Computed values

purple gold (space group Fm-3m), unsupported Ø 0.77 nm nanowire with [110] axial orientation, made, Al<sub>7</sub>Au<sub>4</sub> per period, 11 atoms in total / DFT (r2SCAN) / density of states at the Fermi level: 0.471 states/(eV atom)